Formula	Method	Remark	Result
57.4SiO2–36.2BaO–6.4Al2O3 glass (mol%)	r2SCAN with HSE06's shift	a learned potential made the glass	theoretical Tauc optical gap 6.04 eV; index of refraction at 633 nm 1.635
56SnO2–24MgO–20WO3 glass (mol%)	r2SCAN with HSE06's shift	a learned potential made the glass	theoretical Tauc optical gap 3.66 eV; index of refraction at 633 nm 1.963
amorphous Zr68Hf16Y16 oxide	r2SCAN with HSE06's shift	a learned potential made the glass	theoretical Tauc optical gap 5.22 eV; index of refraction at 633 nm 2.150
53.3HfO2–21.2Y2O3–25.5TiO2 glass (mol%)	r2SCAN with HSE06's shift	a learned potential made the glass	theoretical Tauc optical gap 4.51 eV; index of refraction at 633 nm 2.102
51.9HfO2–25.9Ta2O5–22.2Al2O3 glass (mol%)	r2SCAN with HSE06's shift	a learned potential made the glass	theoretical Tauc optical gap 4.95 eV; index of refraction at 633 nm 2.016
amorphous Ge34As26Te40	r2SCAN with HSE06's shift	a learned potential made the glass; this method failed a lab check: Tauc gap, between like materials	theoretical Tauc optical gap 0.502 eV
amorphous Ti43Nb29Si28 oxide	r2SCAN with HSE06's shift	a learned potential made the glass	theoretical Tauc optical gap 4.27 eV; index of refraction at 633 nm 2.065
86.4SiO2–13.6Na2O glass (mol%)	r2SCAN with HSE06's shift	a learned potential made the glass	theoretical Tauc optical gap 6.44 eV; index of refraction at 633 nm 1.492
Ge35As30S35 glass	r2SCAN with HSE06's shift	a learned potential made the glass; this method failed a lab check: Tauc gap, between like materials	theoretical Tauc optical gap 1.10 eV
amorphous Ta80Ti20 oxide	r2SCAN with HSE06's shift	a learned potential made the glass	theoretical Tauc optical gap 4.50 eV; index of refraction at 633 nm 2.121
amorphous Si9Se91	r2SCAN with HSE06's shift	a learned potential made the glass; this method failed a lab check: Tauc gap, between like materials	theoretical Tauc optical gap 1.42 eV
59GeO2–34ZrO2–7BaO glass (mol%)	r2SCAN with HSE06's shift	a learned potential made the glass	theoretical Tauc optical gap 5.14 eV; index of refraction at 633 nm 1.859
amorphous Si60B40 oxynitride with 46% N	r2SCAN with HSE06's shift	a learned potential made the glass	theoretical Tauc optical gap 5.02 eV; index of refraction at 633 nm 1.676
amorphous As44Ga20Se36	r2SCAN with HSE06's shift	a learned potential made the glass; this method failed a lab check: Tauc gap, between like materials	theoretical Tauc optical gap 1.22 eV
Hf0.58Zr0.42O1.357N0.429 glass	r2SCAN with HSE06's shift	a learned potential made the glass	theoretical Tauc optical gap 3.66 eV; index of refraction at 633 nm 2.350
Ge50Sb6Se44 glass	r2SCAN with HSE06's shift	a learned potential made the glass; this method failed a lab check: Tauc gap, between like materials	theoretical Tauc optical gap 0.640 eV
Sb55Ge7Se38 glass	r2SCAN with HSE06's shift	a learned potential made the glass; this method failed a lab check: Tauc gap, between like materials	theoretical Tauc optical gap 0.539 eV
Si0.55Mg0.4Ba0.05O0.743N0.538 glass	r2SCAN with HSE06's shift	a learned potential made the glass	theoretical Tauc optical gap 4.84 eV; index of refraction at 633 nm 1.786
43.5HfO2–33.7TiO2–8.7Y2O3–14.1SiO2 glass (mol%)	r2SCAN with HSE06's shift	a learned potential made the glass	theoretical Tauc optical gap 4.31 eV; index of refraction at 633 nm 2.094
amorphous Hf58Al25Ta17 oxide	r2SCAN with HSE06's shift	a learned potential made the glass	theoretical Tauc optical gap 5.02 eV; index of refraction at 633 nm 2.028
33.3Nb2O5–66.7TeO2 glass (mol%)	r2SCAN with HSE06's shift	a learned potential made the glass	theoretical Tauc optical gap 3.79 eV; index of refraction at 633 nm 2.170
39.9Al2O3–40.6TiO2–19.6HfO2 glass (mol%)	r2SCAN with HSE06's shift	a learned potential made the glass	theoretical Tauc optical gap 4.28 eV; index of refraction at 633 nm 1.998
21.2La2O3–78.8TeO2 glass (mol%)	r2SCAN with HSE06's shift	a learned potential made the glass	theoretical Tauc optical gap 3.85 eV; index of refraction at 633 nm 2.039
amorphous Si52Al20Na16B12 oxide	r2SCAN with HSE06's shift	a learned potential made the glass	theoretical Tauc optical gap 6.76 eV; index of refraction at 633 nm 1.479
Ge27Sb26Se28S19 glass	r2SCAN with HSE06's shift	a learned potential made the glass; this method failed a lab check: Tauc gap, between like materials	theoretical Tauc optical gap 0.824 eV
amorphous Hf58La33Y9 oxide	r2SCAN with HSE06's shift	a learned potential made the glass	theoretical Tauc optical gap 5.44 eV; index of refraction at 633 nm 2.066
amorphous Si31As24Se45	r2SCAN with HSE06's shift	a learned potential made the glass; this method failed a lab check: Tauc gap, between like materials	theoretical Tauc optical gap 1.95 eV
Hf0.54Zr0.46O1.15N0.567 glass	r2SCAN with HSE06's shift	a learned potential made the glass	theoretical Tauc optical gap 3.49 eV; index of refraction at 633 nm 2.406
amorphous Hf50Y50 oxynitride with 5% N	r2SCAN with HSE06's shift	a learned potential made the glass	theoretical Tauc optical gap 4.84 eV; index of refraction at 633 nm 2.058
amorphous Si34Te66	r2SCAN with HSE06's shift	a learned potential made the glass; this method failed a lab check: Tauc gap, between like materials	theoretical Tauc optical gap 1.23 eV
75.1HfO2–15.6Ta2O5–9.2ZrO2 glass (mol%)	r2SCAN with HSE06's shift	a learned potential made the glass	theoretical Tauc optical gap 4.91 eV; index of refraction at 633 nm 2.129
49.3Ta2O5–41.8HfO2–9SiO2 glass (mol%)	r2SCAN with HSE06's shift	a learned potential made the glass	theoretical Tauc optical gap 4.86 eV; index of refraction at 633 nm 2.025